Simulation summary

compound	symmetry	system	method	phonon frequency below which 50% of the heat is carried [cm-1]	phonon frequency below which 90% of the heat is carried [cm-1]
orthorhombic CuBSe2	Pna21	at 600 K	r2SCAN meta-GGA	41	91